InSb (F-43m) with Ge on 6.25% of the In sites (9.0×10²⁰ cm⁻³), periodic array of neutral dopants, at the undoped r2SCAN+rVV10 lattice, no spin-orbit coupling
functional: r2SCAN
remark: the same calculation in HSE06 missed its lab check
absorption-edge blueshift of the pristine host in the rigid-band approximation (RBA) at equivalent electron doping: 1.156 eV
Drude effective mass of the dopant-free host with as many conduction electrons, modelled with rigid bands: 0.205 m_0
bare plasma energy for the same number of electrons in the rigid bands of the undoped host: 2.46 eV

bare Co(0001), ordered monolayer of the sulfonic acid C10H5F17O3S (R-SO3H → RSO3* + ½ H2, R = 1H,1H,2H,2H-perfluorodecyl), 2.72 molecules per nm², 1 per cell
functional: optB88-vdW on rev-vdW-DF2 geometries
remark: this kind of calculation missed its lab check; such changes were mostly too negative; noisy by about 0.05 eV
ΔWF upon coating: -0.81 eV

monoclinic HfO2 [P21/c], Ca on Hf's site next to W on Hf's site, charge -1, spin 1/2, about C1 symmetry, nucleus: O with 1 W at 2.14 Å and 3 Hf at 2.16 to 2.26 Å, 2.14 Å from the atom with the most spin
functional: r2SCAN on HSE06 geometries
remark: in a test radical the isotropic part was over 25% off the all-electron value
¹⁷O A_iso: -4.63 MHz
¹⁷O anisotropic HFCC A_aniso (A∥ = A_iso + 2A_aniso): -3.75 MHz

Ru(10-10) + 17.4 H/nm² (adsorbed on the bare surface), reaction 1/2 H2(g) → H(surface), periodic surface cell, 0.92 nm² in area
functional: r2SCAN+rVV10
remark: this method missed its lab check; r2SCAN+rVV10's magnetism here may be an artefact
mean reaction energy between zero coverage and this coverage: -0.57 eV
mean reaction energy between 13.1 nm⁻² and this coverage: -0.43 eV

amorphous mixed oxide of indium, gallium and zinc in the atomic proportions 2:3:1, O vacancy holding one H (charge +1)
functional: r2SCAN
remark: not checked against measurements; a learned potential made the glass; with the core hole its sign may differ; some sites include a lasting rearrangement of the glass
scatter (1σ) of the initial-state O 1s binding-energy shift among 24 sites, each averaged over the O within 4 Å of the defect, relative to the same atoms without it: 0.13 eV

SnCu3 [Pmmn, orthorhombic], D0a, b < c < a, (010)[100] shear, other stress components relaxed
functional: r2SCAN
relative volume change at 19.2% shear strain: 1.1 %
relative volume change at 21% shear strain: 1.4 %

amorphous SiO2 surface with a free OH density of 1.4 nm⁻², one impact of a neutral 5 eV Cl atom, incident along the normal, aimed at a point 0.1 Å from the highest Si atom, on a line that passes 1.28 Å from O at the top and 1.96 Å from H 0.1 Å above the top, slab at 0 K, depths below the host's highest atom, negative above it
functional: r2SCAN molecular dynamics
remark: the total energy wasn't well conserved; one trajectory, not a mean; a learned potential made the glass
kinetic energy (KE) of the substrate atoms at a simulation time of 1.3 fs: 0.00 eV
kinetic energy (KE) of the substrate atoms at a simulation time of 13.3 fs: 0.01 eV
kinetic energy (KE) of the substrate atoms at a simulation time of 25.3 fs: 0.03 eV
kinetic energy (KE) of the substrate atoms at a simulation time of 38.8 fs: 0.93 eV
kinetic energy (KE) of the substrate atoms at a simulation time of 50.8 fs: 2.15 eV
kinetic energy (KE) of the substrate atoms at a simulation time of 77.8 fs: 1.66 eV

Ti5Si3-on-Ti5Si3(0001) thermal ALD (Si/Ti-terminated starting surface, TiCl4 pulse then SiH3N(CH3)2 pulse), doses: 10 Pa for 2 s then 100 Pa for 10 s, with 5 s purges
functional: a mean-field microkinetic model on optB88-vdW//rev-vdW-DF2 (worse than guessing on published processes)
remark: this model missed its lab check; some by-products' volatility is assumed; no growth of Ti5Si3, with solid TiH2 favoured; that may be false, as this functional puts deposition too far uphill
net number of Si atoms deposited per unit area per cycle at 100 °C: 0.00 atoms/nm²
net number of Ti atoms deposited per unit area per cycle at 100 °C: 0.00 atoms/nm²

aqueous conversion of [TiCl3(OH)2(H2O)]²⁻ (octahedral, doublet) to [TiCl3(OH)2]²⁻ (trigonal bipyramidal, doublet), water gained or lost referenced to the liquid
functional: ωB97M-V/SMD//B3LYP-D4 with 12 explicit outer waters and a learned potential's vibrations
remark: not checked against measurements; unsure by about 10 kJ/mol
standard Gibbs energy difference (products − reactants) at 25 °C: 11.0 kJ mol⁻¹

SrTiO3 in non-crystalline form, reaction Ti-O + HF → Ti-F + H-O of one molecule with one Ti-O bond, for cleavage of one typical 1.78 Å bond between the Ti under attack (bound to 4 O) and the departing O (bound to 1 Ti and 3 Sr, at 99°, 108° and 133° to that bond)
functional: PBE0-D3(BJ) on r2SCAN+rVV10 geometries
remark: a learned potential made the glass
calculated gamma-point energy gap of the simulation cell before exposure to the molecule: 5.25 eV

transition structure of the aqueous acid hydrolysis (H3O⁺) of W-O in the WO2(OH)-OWO2OH model cluster of WO3, 4 further explicit waters, etchant at 1 mol/L, hydrolysis; at this point: W-O breaks
functional: ωB97M-V/SMD//B3LYP-D4
remark: the vibrations don't confirm a saddle
W-O Wiberg bond order (bond to the leaving group): 0.04
IAO-derived charge of the tungsten center: 2.11 e
IAO charge q(O) of the leaving atom: -0.66 e

F-43m SiGe containing 7.3×10²⁰ cm⁻³ of Mg_Si defects (3.12% of Si sites), non-SOC calculation, ordered alloy host at its undoped r2SCAN lattice constants, periodic neutral impurity array
functional: HSE06 on r2SCAN geometries
remark: not checked against measurements; a negative gap means that bands overlap; its carriers are neither clearly free nor bound
calculated Eg between filled and empty bands (doped supercell, sampled k-points): -0.325 eV

H at interstitial positions of the Σ5 (310)[001] symmetric tilt grain boundary in fcc Cu, 1 H atom per 0.20 nm² of GB, loaded normal to the GB at 0 K, lateral dimensions fixed, 40-site bicrystal, minimum width 3.6 Å, GB spacing 12 Å, strain relative to the clean bicrystal length, tension positive
functional: r2SCAN
normal stress at 0% strain: -1.4 GPa
normal stress at 3% strain: 4.1 GPa
normal stress at 6% strain: 7.8 GPa
normal stress at 9% strain: 11.5 GPa
normal stress at 12% strain: 14.4 GPa
normal stress at 13.5% strain: 15.3 GPa

non-crystalline In-Zn oxide of metal composition In:Zn = 1:1, In atom (bonded to 5 O; 3.39 Å from the defect) at an O vacancy with one H 3.6 Å away (charge -1; as H on metal; the missing O was bonded to 1 In and 3 Zn; the metals nearest to the vacant site are In at 2.0 Å, Zn at 2.1 Å, In at 2.4 Å, In at 2.6 Å and Zn at 3.1 Å)
functional: r2SCAN
remark: not checked against measurements; a learned potential made the glass; it may ionize in a larger cell; metals trap two of the electrons, and in HSE06 such forms are almost never as stable as charge +1; without the cell's charged background, about 0.2 eV higher per unit of positive charge; with the core hole its sign may differ
initial-state In 1s core-level binding energy shift relative to the In average in the defect-free film: 0.17 eV
change in the atom's initial-state In 1s binding energy on introducing the defect: 0.19 eV

Ga–Sc co-doped polar o-phase Hf0.5Zr0.5O2 (Pca2_1) with Ga on 3.12% and Sc on 3.12% of cation sites, compensated by vacancies on 1.56% of O sites, at zero stress, single quasirandom Hf15Zr15GaScO63 supercell without domain walls, tensor axes: 1 long axis, 3 along P (P = 0 in fluorite)
functional: r2SCAN
remark: not checked against measurements
C44: 79 GPa
C55: 74 GPa
C66: 112 GPa

SiH3SiHSiH3 adsorbate on Mo5Si3(110), Si-terminated
functional: r2SCAN+rVV10//rev-vdW-DF2
remark: the same calculation in rev-vdW-DF2 missed its lab check
E_f (vs. SiH4(g), H2(g)): -1.67 eV

non-crystalline In-Ga oxide of metal composition In:Ga = 1:1, O atom (bonded to 1 In and 3 Ga; 3.38 Å from the defect) at an O vacancy holding two H (charge 0; as two H on metals; the missing O was bonded to 3 In and 1 Ga; nearest metals In at 1.9 Å, In at 2.1 Å, Ga at 2.4 Å, In at 2.5 Å and In at 3.9 Å)
functional: r2SCAN
remark: not checked against measurements; a learned potential made the glass; with the core hole its sign may differ
initial-state O 1s core-level binding energy shift relative to the O average in the defect-free film: -0.17 eV
change in the atom's initial-state O 1s binding energy on introducing the defect: 0.08 eV

gas-phase reaction between Ti(CH3)Cl3 and SiF2 yielding the insertion product Ti(SiClF2)(CH3)Cl2
functional: CCSD(T)//ωB97X-D3(BJ)
remark: the same calculation in ωB97M-V missed its lab check on transition metals' reaction enthalpies
H(products) − H(reactants) at 298 K: -39.5 kJ mol⁻¹

dimerized Si(100) (2×1) with a monolayer of F, one on each dimer atom, C atom (bonded to 3 H and Al; one of 2 alike) of intact adsorbed AlMe2Cl, adsorbate coverage of 0.85 per nm²
functional: HSE06 ΔSCF on r2SCAN+rVV10 geometries
remark: its lab check passed, but had no case like this; at best metastable, as a reacted form is lower
EB(C 1s) (adsorbate-free surface E_vac = 0, calibrated to one experimental line): 289.11 eV

thermal ALD of Mo on Mo(110) from Mo(C6H6)(CO)3, then N2H4, doses: 10 Pa for 2 s then 100 Pa for 10 s, with 5 s purges
functional: a mean-field microkinetic model on optB88-vdW//rev-vdW-DF2 (worse than guessing on published processes)
remark: this model missed its lab check; the model has no sink for the precursor's carbon, so any that stays limits growth; saturation is unsure, as dense layers rebuild the surface; no growth of Mo, with solid MoN favoured; that may be false, as this functional puts deposition too far uphill; the precursor alone deposits more if its residues can form a compound
net number of Mo atoms deposited per unit area per cycle at 300 °C: 0.0066 atoms/nm²

4H-SiC, nearest-neighbor Cl_C–Be_Si pair, 4H polytype, charge +1, on the C site with 4 Si at 1.89 Å and the Si site with 4 C at 1.89 to 1.90 Å, atom: C with 1 Be at 1.80 Å and 3 Si at 1.85 Å, 1.8 Å from the defect
functional: PBEsol ΔSCF on r2SCAN geometries
remark: such values missed their lab check
C 1s XPS chemical shift vs. the equivalent site in the defect-free crystal: -0.44 eV
C 1s core-level binding energy shift relative to the average over C sites in the perfect crystal: -0.41 eV

hydroxyl-covered monoclinic ZrO2(-111) with a bridging OH density of 4.5 × 10¹⁴ cm⁻², surface Zr atom (bonded to 6 O, and to O of the adsorbate; 1.7 Å below the adsorbate-free surface's top heavy atom) beside intact adsorbed BuOH, adsorbate coverage of 0.75 per nm²
functional: HSE06 ΔSCF on r2SCAN+rVV10 geometries
remark: its lab check passed, but had no case like this; its calibration, in a metal, may not carry over; a bond of the surface opens; less sure for a transition metal in a compound
EB(Zr 3d5/2) (adsorbate-free surface E_vac = 0, calibrated to one experimental line): 186.18 eV

the reaction Ni(iPr-dad)2* → Ni(iPr-dad)* + iPr-dad* on Ni/Si-terminated NiSi(111) precovered with 2.6 H per nm², 1.54 nm² cell, iPr-dad: 1,4-diisopropyl-1,4-diazabutadiene
functional: rev-vdW-DF2
remark: this method missed its lab check on clean surfaces' barriers; the layer rearranges into a higher form than its reference, and a lower one may exist; DFT didn't follow the whole path; the saddle is mainly another motion than the bond's breaking
ETS − EIS, with the adsorbed reactant as initial state: 0.96 eV

rutile SnO2 [P42/mnm], In on Sn's site, charge 0, spin 1/2, about Cs symmetry, nucleus: Sn with 6 O at 2.04 to 2.08 Å, 4.89 Å from the atom with the most spin, mean of 2 alike
functional: DD-PBE0 on HSE06 geometries
Voronoi spin population of the atom: 0.000 electrons